First-principles data

PET-OMAD-S (machine-learned potential) gives SbAl₇P₂As₆ (Pm) a lowest optical phonon at the zone centre (negative if imaginary) of 14.62 cm⁻¹.
DFT (PBEsol) gives Li₂AgAsI₆ (R3̄) a lowest optical phonon at the zone centre (negative if imaginary) of 42.78 cm⁻¹.
HSE06+D3 gives C₆H₂B₂Cl₂O₄ (P1̄) a lowest optical phonon at the zone centre (negative if imaginary) of 47.72 cm⁻¹.
PET-OMat-S (machine-learned potential) gives BaLi₄P₂ (R3̄m) a lowest optical phonon at the zone centre (negative if imaginary) of 87.36 cm⁻¹.
rev-vdW-DF2 gives Ge₃Se₂Te (P3m1) a lowest optical phonon at the zone centre (negative if imaginary) of 59.14 cm⁻¹.
PET-OMat-S (machine-learned potential) gives SrPd₅Ge₂ (Immm) a lowest optical phonon at the zone centre (negative if imaginary) of 65.74 cm⁻¹.
MACE-MPA-0 (machine-learned potential) predicts that Ta₂Re₄Mo (C2/m) has a lowest optical phonon at the zone centre (negative if imaginary) of 99.81 cm⁻¹.
DFT (PBEsol) predicts that Hf₂MnRh (P4/mmm) has a lowest optical phonon at the zone centre (negative if imaginary) of 83.29 cm⁻¹.
MACE-MPA-0 (machine-learned potential) gives Ag2CdPbSSe3 (Amm2) a lowest optical phonon at the zone centre (negative if imaginary) of 19.38 cm⁻¹.
SevenNet-l3i5 (machine-learned potential) gives PbSnZn₂Se₄ (R3m) (remark: doubtful: this method may have relaxed the cell to another structure than the given one) a lowest optical phonon at the zone centre (negative if imaginary) of -30.24 cm⁻¹.
DFT (PBEsol) gives Ca₅Pt₂Sn (I4/mcm) a lowest optical phonon at the zone centre (negative if imaginary) of 58.91 cm⁻¹.
DFT (PBEsol) predicts that CuGeF₄ (C2/c) has a lowest optical phonon at the zone centre (negative if imaginary) of -121.4 cm⁻¹.
PET-OMat-S (machine-learned potential) predicts that IrRu₃Ge₄ (R3) has a lowest optical phonon at the zone centre (negative if imaginary) of 98.82 cm⁻¹.
EAM (force field) gives AlCo2Cu4 (P1) a lowest optical phonon at the zone centre (negative if imaginary) of 121.2 cm⁻¹.
HSE12s gives KHgCl₃ (Pm3̄m) a lowest optical phonon at the zone centre (negative if imaginary) of -45.37 cm⁻¹.
DFT (r2SCAN) gives YMgAsO (P4/nmm) a lowest optical phonon at the zone centre (negative if imaginary) of 41.87 cm⁻¹.